Task: estimate the B3LYP result for Al3As2Sb (I-4m2) (biaxially strained by +2% in the (001) plane, cell otherwise fixed).
Answer: calculated E_gap 2.22 eV

Q: What does PBE0 give for ordered Cd0.5Hg0.5S0.5Se0.5 (P3m1)?
A: The calculated E_gap is 1.10 eV.

Task: estimate the PBE+D3 result for lithium hydrogen sulfide (Ama2) (+2.25% shear, axes [001] and [010]).
Answer: calculated E_gap 3.36 eV

Q: What does HSE06@PBE give for ordered InSe0.25S0.75 (P3m1)?
A: The calculated E_gap is 1.35 eV.

Q: What does PBEsol give for YCl3 (P63/m) (at 2 GPa)?
A: The calculated E_gap is 4.06 eV.

Task: estimate the r2SCAN result for ordered Pb2Hf0.5Zr0.5SnO6 (Amm2) (+0.5% (100) biaxial strain).
Answer: calculated E_gap 2.81 eV

Q: What does PBE give for MoW2O9 (Cmmm)?
A: The calculated E_gap is 0.36 eV.

Q: What does r2SCAN give for barium metal (I4/mmm)?
A: The calculated E_gap is 0.00 eV.
In experiments on Ba (bcc, Im-3m), the band gap is 0 eV (a metal, no gap).

Task: estimate the HSE06@PBE result for AlGa2P3 (P3m1) (ordering with P3m1 symmetry, 17% of pairs unlike).
Answer: calculated E_gap 2.18 eV

Q: What does HSE06@PBE give for In2PBr (Pmn21) (+3% [100] uniaxial strain, lateral dimensions fixed) (remark: doubtful: the k-points may have missed a band edge, or a crossing of bands)?
A: The calculated E_gap is 0.76 eV.

Q: What does TPSS give for TiPt (P4/mmm)?
A: The calculated E_gap is 0.00 eV.

Task: estimate the HSE06@PBE result for ordered In0.5Ga0.5AlSe3 (Cm).
Answer: calculated E_gap 2.08 eV

Q: What does HSE06@PBE give for BiNaO2 (P4mm) (remark: doubtful: the k-points may have missed a band edge, or a crossing of bands)?
A: The calculated E_gap is 2.36 eV.

Q: What does r2SCAN give for GaIn2Te2Se (P3m1) (-4.5% (0001) biaxial strain)?
A: The calculated E_gap is 0.00 eV.

Task: estimate the B3PW91 result for wurtzite AlN (P63mc) (+2% uniaxial strain along [11-20]).
Answer: calculated E_gap 5.89 eV
In experiments on unstrained AlN (wurtzite, P63mc), the band gap is 6.2 eV (298 K).

Task: estimate the revPBE+D3(BJ) result for CuK5Se3 (P-62m).
Answer: calculated E_gap 0.84 eV

Q: What does HSE06 give for Al2AsSb (P3m1)?
A: The calculated E_gap is 0.82 eV.

Q: What does rVV10 give for lead dibromide (R-3m)?
A: The calculated E_gap is 2.27 eV.
In experiments on PbBr2 (Pnma), the band gap is 4.23 eV (from exciton spectrum).

Task: estimate the PBE result for Pt5Ni3Ge2Si6 (Pm) (-1.2% uniaxial strain along [100]).
Answer: calculated E_gap 0.00 eV

Q: What does HSE06 give for ordered In0.5Sc0.5N (P3m1)?
A: The calculated E_gap is 1.71 eV.

Task: estimate the GW (G0W0 from PBE) result for beryllia (F-43m) (-0.8% (111) biaxial strain).
Answer: calculated E_gap 9.36 eV
In the lab, unstrained BeO (P63mc) shows a band gap of 10.6 eV.

Q: What does LDA give for zincblende gallium(III) phosphide (F-43m) (+4.5% shear, axes [110] and [001])?
A: The calculated E_gap is 1.03 eV.
In experiments on unstrained GaP (F-43m), the band gap is 2.26 eV (approximate).

Task: estimate the HSEsol result for lanthanum yttrium oxide (P3m1).
Answer: calculated E_gap 5.47 eV

Q: What does PBEsol give for NiCo2VSi2 (Pmn21)?
A: The calculated E_gap is 0.00 eV.